CH3CHCCHCCHCH(a) → CH3CCCHCCHCH(a) + H(a) on CoSi2(110)-Co/Si | r2SCAN+rVV10//rev-vdW-DF2 (remark: not checked against measurements) | ΔE of reaction with adsorbates at infinite separation 0.75 eV
CH3C(CH3)NCCH3* → CH3C(CH2)NCCH3* + H* on θ-CuAl2(101) (Al/Cu-terminated) | RPBE//rev-vdW-DF2 (remark: not checked against measurements) | ΔE of reaction with adsorbates at infinite separation 0.30 eV
surface reaction Al(CH3CH(CH2)CH3)(CH2CHCH2)(ads) → Al(CH3CH(CH2)CH3)(ads) + CH2CHCH2(ads) on the Al termination of NiAl(100) | RPBE//rev-vdW-DF2 (remark: this method puts whole depositions too far uphill) | ΔE of reaction with adsorbates at infinite separation -0.97 eV
SiO2(101) surface (α-cristobalite) bearing 4.9 OH/nm² as single silanols, reaction O-BMe2* + O3 → O-BMe(OOOMe)* (oxidant's insertion; following O-H* + BMe3 → O-BMe2* + CH4; the grafted B is bonded to one O of the surface), 1.63 nm² cell | HSE06-D3(BJ)//r2SCAN+rVV10 (remark: not checked against measurements; other bonds change too) | reaction energy relative to the separated reactants -3.22 eV
bond cleavage in adsorbed CHCHCHC yielding CCHCHC* + H* on the Mo/Si termination of tetragonal MoSi2(110) | RPBE//rev-vdW-DF2 (remark: not checked against measurements) | ΔE of reaction with adsorbates at infinite separation 0.23 eV
splitting of surface-bound CH3CH2OH into surface-bound CH3CHOH and H on the ruthenium (0001) surface already carrying 1.9 cyclopentadienyl ligands per square nanometer, 1.59 nm² cell | r2SCAN+rVV10//rev-vdW-DF2 (remark: not checked against measurements) | ΔE of reaction with adsorbates at infinite separation -0.17 eV
reaction TiCpCl2* → TiCl2* + (Cp)* on Si/Ti-terminated C54-TiSi2(131) (axes a < b < c) | RPBE//rev-vdW-DF2 (remark: this method puts whole depositions too far uphill) | ΔE of reaction with adsorbates at infinite separation -0.14 eV
bond scission HCOOH* → HCOO* + H* on Mo(110) bearing 1.1 coadsorbed toluene per nm², 1.75 nm² cell | optB88-vdW//rev-vdW-DF2 (remark: not checked against measurements) | ΔE of reaction with adsorbates at infinite separation -1.18 eV
the reaction cyclo[CH2CHCHCH2CHCHCHCH]* → cyclo[CH2CHCHCHCHCHCHCH]* + H* on Rh(100) | optB88-vdW//rev-vdW-DF2 (remark: not checked against measurements) | ΔE of reaction with adsorbates at infinite separation -0.46 eV
the reaction SiH3OCH(CH3)2* → SiH2OCH(CH3)2* + H* on Si/Ti-terminated Ti5Si3(0001) | r2SCAN+rVV10//rev-vdW-DF2 (remark: not checked against measurements; run without spin, with rev-vdW-DF2's change with spin added; the program warned about an electronic state) | ΔE of reaction with adsorbates at infinite separation -1.05 eV
elementary step SiHN(CH2CH(CH3)(O))(CH3)2* → SiH* + dmap* over Ni(111), dmap: 1-dimethylamino-2-propoxide | optB88-vdW//rev-vdW-DF2 (remark: not checked against measurements) | ΔE of reaction with adsorbates at infinite separation -0.43 eV
hydroxyl-covered α-Al2O3(0001) surface bearing 15.3 bridging OH groups nm⁻², reaction O-H* + O-SiCl3* → (O)2SiCl2* + HCl (later ligand exchange; following O-H* + SiCl4 → O-SiCl3* + HCl; the grafted Si is bonded to one O of the surface), 1.37 nm² cell | r2SCAN+rVV10 (remark: not checked against measurements) | reaction energy including product desorption, at the best site found 0.53 eV
reaction Al(CH3CH(CH2)CH3)2(Me-amd)* → Al(CH3CH(CH2)CH3)(Me-amd)* + CH3CH(CH2)CH3* on Al-terminated Ni2Al3(10-11), Me-amd: N,N'-dimethylacetamidinate | rev-vdW-DF2 (remark: this method puts whole depositions too far uphill) | ΔE of reaction with adsorbates at infinite separation -0.99 eV
loss of one H atom from adsorbed BH3 to the Ir(111) surface, leaving BH2* and H*, at a boron precoverage of 21.3 atoms per nm², 1.03 nm² cell | r2SCAN+rVV10//rev-vdW-DF2 (remark: not checked against measurements; the surface itself rearranges; the layer rearranges into a higher form than its reference, and a lower one may exist; the search may have missed a lower arrangement of the layer) | ΔE of reaction with adsorbates at infinite separation -0.83 eV
CH2OH* → HCHO* + H* step on the (001) face of Al/Cu-terminated η2-CuAl, indexed with b < c < a | RPBE//rev-vdW-DF2 (remark: not checked against measurements) | ΔE of reaction with adsorbates at infinite separation -0.37 eV
Si(110) with a single fluorine atom chemisorbed on each first-layer silicon atom, etch step (*Si)(*SiF)SiF2 + F(g) → (*SiF)SiF3 + *Si• (F• breaking the Si-Si back bond; once the site has reacted with 1 F2), 1.25 nm² cell | HSE06-D3(BJ)//r2SCAN+rVV10 with a ωB97M-V cluster correction (remark: not checked against measurements) | reaction energy from separated reactants to product -4.12 eV
the reaction TaH3* → TaH2* + H* on N-terminated ε-TaN(10-11) | RPBE//rev-vdW-DF2 (remark: this method puts whole depositions too far uphill) | ΔE of reaction with adsorbates at infinite separation -0.15 eV
the reaction Pt(CH3)F5* → PtF5* + CH3* on Pt(111) | r2SCAN+rVV10//rev-vdW-DF2 (remark: this method puts whole depositions too far uphill) | ΔE of reaction with adsorbates at infinite separation -0.01 eV
the reaction Si3H8* → SiH3SiH2SiH2* + H* on Ni-terminated δ-Ni2Si(100) (axes b < a < c) precovered with 5.7 CO per nm², 1.05 nm² cell | r2SCAN+rVV10//rev-vdW-DF2 (remark: not checked against measurements; the layer rearranges into a higher form than its reference, and a lower one may exist; it may split as it lands) | ΔE of reaction with adsorbates at infinite separation -0.46 eV
the reaction cyclo[CH(SiCl2)CHCHCHCH]* → cyclo[CH(SiCl)CHCHCHCH]* + Cl* on Si-terminated HfSi(210) (axes b < c < a) | optB88-vdW//rev-vdW-DF2 (remark: not checked against measurements) | ΔE of reaction with adsorbates at infinite separation -0.42 eV
elementary step Si3H8* → H* + SiH3SiHSiH3* on an Si-terminated MnP-type RhSi(011) slab (lattice setting b < a < c) carrying 12.6 preadsorbed Si per nm², 1.58 nm² cell | optB88-vdW//rev-vdW-DF2 (remark: not checked against measurements; the search may have missed a lower arrangement of the layer) | ΔE of reaction with adsorbates at infinite separation -0.79 eV
the reaction AlH2I* → AlHI* + H* on Al-terminated D023-ZrAl3(110) | optB88-vdW//rev-vdW-DF2 (remark: this method puts whole depositions too far uphill) | ΔE of reaction with adsorbates at infinite separation 0.22 eV
splitting of Al(CH3)2Cl2* into Al(CH3)Cl2* + CH3* on the mixed aluminum/ruthenium-terminated RuAl(110) surface | r2SCAN+rVV10//rev-vdW-DF2 (remark: this method puts whole depositions too far uphill; a bond is so stretched that an adsorbate may be little more than its pieces; the slab's lower magnetic state isn't used) | ΔE of reaction with adsorbates at infinite separation -0.63 eV
reaction SiF2I2* → SiFI2* + F* on Si-terminated ZrSi2(021) (axes c < a < b) | optB88-vdW//rev-vdW-DF2 (remark: not checked against measurements) | ΔE of reaction with adsorbates at infinite separation -0.89 eV
reaction SiI2N(C(CH3)(NCH3))(CH3)* ⟶ SiIN(C(CH3)(NCH3))(CH3)* + I* on a NiSi(010) slab terminated by Ni and Si (cell axes ordered b < a < c) | r2SCAN+rVV10//rev-vdW-DF2 (remark: not checked against measurements) | ΔE of reaction with adsorbates at infinite separation -0.64 eV
otherwise H-passivated Ge(110) surface, reaction Si2H5* + H* → SiH2* + SiH4(g) (elimination from an adsorbed fragment; the group's SiH3 leaves with the other site's H) at two bonded surface atoms (Ge-Si2H5 and Ge-H), 1.36 nm² cell | HSE06-D3(BJ)//r2SCAN+rVV10 (remark: not checked against measurements) | reaction energy including product desorption, at the best site found 1.76 eV